Calculated properties

RhIn5 [I4/mcm], Pb substitutional on In (Pb_In) (10-fold site), 1 in 20 by vdW-DF-cx (remark: doubtful: it includes the strain energy of another functional's geometry) => substitution energy 0.48 eV